Simulation summary

The etch step (*Si)GeI3 + H(g) → *Si• + GeHI3(g) (H• breaking the last Ge-Si back bond, from the Ge side) on Si(111) with a full layer of H, one on each top Si atom (1.15 nm² supercell) was studied in RPBE//r2SCAN+rVV10 (remark: not checked against measurements; its electronic state is in doubt), where its energy change from the separated reactants to the products as adsorbed, desorption not included equals -1.18 eV and its desorption energy of the volatile product equals -0.28 eV.

Within PBEsol, rock-salt MgO with 1 Be for Mg in 16 formula units ((111) film at -2% biaxial strain, space group Cm, pseudocubic axes a ≤ b ≤ c, single domain at 0 K and fixed strain) (remark: not checked against measurements; r2SCAN+rVV10 misses the rise in permittivity seen in real (Be,Mg)O films) is found to have an out-of-plane ε<sub>r</sub> between E = −1 and +1 MV/cm of 10.6, a polarisation response to a 1 MV/cm field normal to the film, in the less polarisable sense of 0.85 μC/cm2 and an energy stored per unit volume at a through-thickness field of 1 MV/cm of the stiffer polarity of 0.42 J/cm³.

the reaction GeH<sub>2</sub>Cl<sub>2</sub>(g) + e⁻ → GeH<sub>2</sub>Cl⁻(g) + Cl(g) was studied in ωB97M-V//ωB97X-D3(BJ) (remark: not checked against measurements), where its 0 K thermochemical threshold energy equals 1.73 eV.

Within r2SCAN+rVV10, a free-standing (111) film of 2 cation layers cut from polar orthorhombic (Pca21) HfO2 (polar axis c, with 4 × (O replaced by 2 F) on each face per 45 Å² cell, faces named by its polarization as cut) (remark: not checked against measurements; the film left that phase as it relaxed, and what it became depends on the search; the phase may yet survive in DFT) is found to have a cation layer 1–2 spacing change vs. bulk (layer 1 at the positive polar face) of 9.7 %.

monoclinic (P21/c) Hf0.5Zr0.5O2 with Al on 6.25% of the cation sites, Ce on 3.12% of the cation sites and compensating vacancies on 1.56% of the O sites (stress-free, one quasi-random Zr15Hf14Al2CeO63 cell) was studied in LDA, where its tr(ε^S)/3 (static, relative) equals 19.1, its smallest principal static relative permittivity, strain-clamped equals 16.3, its intermediate principal static κ at fixed strain equals 20.2 and its largest principal static relative permittivity ε^S equals 20.9.

Within optB88-vdW//rev-vdW-DF2, an adlayer of atomic P on Rh(211) (1.07 nm² cell) is found to have a mean formation energy per adsorbate at 0.9 per nm², against PH<sub>3</sub>(g) and H<sub>2</sub>(g) of -2.78 eV, a mean formation energy per adsorbate at 3.7 per nm², against PH<sub>3</sub>(g) and H<sub>2</sub>(g) of -2.64 eV, a mean formation energy per adsorbate at 5.6 per nm², against PH<sub>3</sub>(g) and H<sub>2</sub>(g) of -2.47 eV, a mean formation energy per adsorbate at 7.5 per nm², against PH<sub>3</sub>(g) and H<sub>2</sub>(g) of -2.24 eV, a mean formation energy per adsorbate at 9.4 per nm², against PH<sub>3</sub>(g) and H<sub>2</sub>(g) of -1.95 eV and a mean formation energy per adsorbate at 11.2 per nm², against PH<sub>3</sub>(g) and H<sub>2</sub>(g) of -1.69 eV.

Within rev-vdW-DF2, the reaction cyclo[CH(SiH2)CHCHCHCH]* → (Cp)* + SiH2* on Ni/Si-terminated NiSi(010) (axes b < a < c) (remark: not checked against measurements) is found to have a reaction energy relative to isolated adsorbed species, without coadsorbate interactions of -0.28 eV.

Within r2SCAN + Kubo-Greenwood on PBEsol geometries, randomly placed interstitial N atoms in Mo [Im-3m] (12.0 per 100 lattice sites, atoms at rest, averaged over directions) (remark: not checked against measurements) is found to have a residual resistivity ρ<sub>0</sub> of 61.0 μΩ cm and a concentration-normalised residual resistivity of the defects of 5.1 μΩ cm per % of sites.